Calculated properties

[Mn(H2PO4)(H2O)5]²⁺ in aqueous solution, octahedral, quintet, ligand bound by 1 phosphoryl O, protonated at phosphoryl O ×2; ligand, in any protonation state: phosphate | ωB97M-V/SMD//B3LYP-D4 with no outer waters | IAO-derived charge on the manganese atom 1.76 e | IAO charge on the H2PO4 ligand -0.50 e | mean IAO charge of the aqua ligands 0.15 e | highest IAO charge on any H atom 0.461 e | spin population ρ_s(Mn) 3.85